First-principles data

amorphous HfO₂ bearing 6.7 fluorine atoms per square nanometer, N atom (bonded to 3 Si, and to Hf of the surface) of intact adsorbed trisilylamine, adsorbate coverage of 0.84 per nm² / HSE06 ΔSCF on r²SCAN+rVV10 geometries (remark: not checked against measurements; one small patch, and a learned potential made the glass; the surface is metastable, as it has a lower form) / ΔEB(N 1s) relative to N bound to 3 Si in SiH₃(NSi₂H₆)(g): 0.72 eV
GaP (F-43m) with S on 1.56% of the P sites (3.9×10²⁰ cm⁻³), periodic array of neutral dopants, at the undoped r2SCAN lattice / DFT-r2SCAN (remark: the same calculation in HSE06 missed its lab check) / SOC-induced change in the optical effective mass (undoped host, rigid-band approximation, same electron concentration): 0.0 %
amorphous gallium-zinc oxide (2:1 Ga:Zn), O atom (bonded to 3 Ga; 2.43 Å from the defect) at an O vacancy holding two H (charge +2; as one H on metal and a hydroxyl; the missing O was bonded to 2 Ga and 2 Zn; nearest metals Ga at 1.9 Å, Zn at 1.9 Å, Ga at 2.4 Å, Zn at 2.5 Å and Zn at 3.3 Å) / DFT-r2SCAN (remark: such values missed their lab check; a learned potential made the glass) / electric quadrupole coupling constant C_Q of the O-17 nucleus: 4.75 MHz / quadrupole asymmetry parameter η: 0.30
wurtzite GaN, complex of Zn replacing Ga and Be at an interstitial site, charge +1, Cs symmetry, local vibrational mode: the 7th highest of 7, in a phonon gap / DFT-r2SCAN / fraction of the mode's kinetic energy on one N atom 1.75 Å from the defect Be atom: 0.39 / kinetic energy distribution (KED) fraction for the Be atom in the defect: 0.20 / fraction of the mode's kinetic energy on an N atom 1.65 Å from the defect's Be (larger fraction of 2 such atoms): 0.13 / fraction of the mode's kinetic energy on an N atom 1.65 Å from the defect's Be (smaller fraction of 2 such atoms): 0.12 / squared amplitude of the normalized mass-weighted eigenvector on a Zn atom 2.23 Å from the defect Be: 0.04